DFT results

At the r2SCAN meta-GGA level, CeNi2Ge2 (space group No. 139) shows a maximum local magnetic moment of 0.80 μ_B, a magnetization of 0.00 T, an absolute spin polarisation at the Fermi level of 0.0 % and an energetic preference for ferromagnetism over the lowest-lying alternative ordering of -8 meV per magnetic atom.

At the r2SCAN meta-GGA level, CaHF (space group No. 131) shows an atomic volume of 13 Å³ per atom.